First-principles data

| compound | symmetry | method | electronic permittivity by r2SCAN |
|---|---|---|---|
| CaTa2O6 | P42/mnm | r2SCAN meta-GGA | 4.68 |